PBEsol on r²SCAN+rVV10 geometries gives a freestanding (101)-oriented HfO₂ thin film 12 cation layers thick, cut from the ferroelectric orthorhombic Pca2_1 phase (polar axis c, bare) (remark: not checked against measurements; includes the effect of the field from its faces' net charge; it may have no barrier to the lower form; only metastable) a slab energy in excess of the bulk crystal divided by the total area of both surfaces of 2.110 J/m^2 and a total energy relative to the bulk m-phase (P21/c) of 459.4 meV per cation.
r²SCAN on r²SCAN+rVV10 geometries predicts that a free-standing (001) film of 6 cation layers cut from polar orthorhombic (Pca21) Hf0.5Zr0.5O2 (polar axis c, Hf and Zr in alternate planes, with 1 × (O replaced by 2 Cl) on each face per 26 Å² cell, faces named by its polarization as cut) (remark: not checked against measurements; the film left that phase as it relaxed, and what it became depends on the search) has a slab excess energy over the bulk crystal and isolated HCl and H₂O at 0 K, divided by the combined area of both faces of 1.108 J/m^2, a ΔE vs. bulk m-phase (P21/c) and free HCl and H₂O at 0 K of 360.2 meV per cation and an E_vac(P+ face) − E_vac(P− face) of -0.07 eV.
LDA on r²SCAN+rVV10 geometries gives a freestanding (001)-oriented ZrO₂ thin film 6 cation layers thick, cut from the ferroelectric orthorhombic Pca2_1 phase (polar axis c, with 1 × (O added as a peroxide) on each face per 27 Å² cell, faces named by its polarization as cut) (remark: not checked against measurements; the film left that phase as it relaxed, and what it became depends on the search) a surface excess energy per unit area relative to the parent crystal and gaseous O₂ at 0 K, averaged over both sides of 1.553 J/m^2, a relative energy (references: bulk monoclinic P21/c and free O₂, 0 K) of 471.3 meV per cation and an E_vac(P+ face) − E_vac(P− face) of -0.11 eV.